Simulation summary

compound & symmetry & system & functional & energy relative to the unstrained cell [meV/atom] & mean in-plane stress, positive in tension [GPa] \\
\hline
InN₆Y₅ & P2/m & (010) biaxial strain, ε = +0.8% & PBEsol & 1.989 & 2.805 \\